First-principles data

We ran DFT (r2SCAN) on CdGaSbTe in Pmn2₁, No. 31 and found that its formation energy from the elements is -0.37 eV per atom. When La₂ZnPdO₆ in P2₁/c, No. 14 is calculated with DFT (r2SCAN), the formation energy from the elements is -2.42 eV per atom. When Ca2BiVO6 in Cmc21 is calculated with DFT (r2SCAN), the formation energy from the elements is -2.70 eV per atom. When Pr₃GaTe₂ in C2/m, No. 12 is calculated with r²SCAN+rVV10, the formation energy from the elements is -1.40 eV per atom. We ran HSE06+D3 on (C₆H₁₆O₂N₄)F₂ in P2₁/c, No. 14 and found that its formation energy from the elements is -0.56 eV per atom. We ran DFT (r2SCAN) on Ag₂CdSnSe₃S in Cm, No. 8 and found that its formation energy from the elements is -0.42 eV per atom. When ScInS₃ in Cmc2₁, No. 36 is calculated with DFT (r2SCAN), the formation energy from the elements is -1.44 eV per atom. When La₂GeAs in Cmcm, No. 63 is calculated with DFT (r2SCAN), the formation energy from the elements is -1.37 eV per atom. When Sc₇Al₃ in Cmmm, No. 65 is calculated with DFT (r2SCAN), the formation energy from the elements is -0.28 eV per atom. We ran hybrid DFT (HSE06) on BaLaInO₄ in Pca2₁, No. 29 and found that its formation energy from the elements is -2.58 eV per atom. When Cr₄AlB₆ in Cmmm, No. 65 is calculated with DFT (r2SCAN), the formation energy from the elements is -0.37 eV per atom. We ran DFT (r2SCAN) on ullmannite-type PdSbS in P2₁3, No. 198 and found that its formation energy from the elements is -0.45 eV per atom. We ran DFT (r2SCAN) on SmCoIn5 in P4/mmm and found that its formation energy from the elements is -0.33 eV per atom. We ran DFT (r2SCAN) on HfSiO₄ in I4₁/amd, No. 141 and found that its formation energy from the elements is -3.45 eV per atom. As measured, HfSiO4 (I41/amd) has a formation enthalpy of -2050.6 kJ/mol (hafnon (zircon structure), 298 K, drop solution calorimetry). When CsCu₃S₃ in Pm-3n, No. 223 is calculated with DFT (r2SCAN), the formation energy from the elements is -0.61 eV per atom. We ran DFT (r2SCAN) on SrNiSn₂ in Cmcm, No. 63 and found that its formation energy from the elements is -0.52 eV per atom. When ZrFe₆Ge₆ in P6/mmm, No. 191 is calculated with DFT (r2SCAN), the formation energy from the elements is -0.21 eV per atom. When Y₂SeS₂ in Immm, No. 71 is calculated with HSE06+D3, the formation energy from the elements is -2.32 eV per atom. When CsHg₂ in Imma, No. 74 (non-spin-polarized) is calculated with DFT (r2SCAN), the formation energy from the elements is -0.29 eV per atom. We ran r²SCAN+U on LiNiVO₄ in Imma, No. 74 and found that its formation energy from the elements is -2.13 eV per atom. We ran DFT (r2SCAN) on GaSiO3 in P-31m and found that its formation energy from the elements is -2.29 eV per atom. When Mg₆NiTe₂ in P-62m, No. 189 is calculated with r²SCAN+rVV10, the formation energy from the elements is -0.37 eV per atom. When Hf2ZrC2 in R-3m is calculated with DFT (r2SCAN), the formation energy from the elements is -0.87 eV per atom. We ran rev-vdW-DF2 on PaAs₂ in P4/nmm, No. 129 and found that its formation energy from the elements is -0.95 eV per atom. We ran DFT (r2SCAN) on InSbO₄ in P2/c, No. 13 (non-spin-polarized) and found that its formation energy from the elements is -1.71 eV per atom. We ran r²SCAN+rVV10 on Al₂Ge₄O₁₁ in P-1, No. 2 and found that its formation energy from the elements is -2.19 eV per atom. We ran HSE06+D3 on GeSb4Se7 in P-3m1 and found that its formation energy from the elements is -0.25 eV per atom. We ran DFT (r2SCAN) on Zr4Ta2C5 in C2/m and found that its formation energy from the elements is -0.92 eV per atom. When tetrarooseveltite (BiAsO₄) is calculated with r²SCAN+rVV10, the formation energy from the elements is -1.50 eV per atom. In experiments on BiAsO4 (phase not stated), the formation enthalpy is -795.21 kJ/mol (298.15 K). We ran DFT (r2SCAN) on double perovskite Ba₂MnWO₆ and found that its formation energy from the elements is -2.79 eV per atom. We ran DFT (r2SCAN) on Ti₃Pt₂Zn in Pmma, No. 51 and found that its formation energy from the elements is -0.76 eV per atom. We ran DFT (r2SCAN) on Zr₄AlC₃ in P6₃/mmc, No. 194 and found that its formation energy from the elements is -0.89 eV per atom.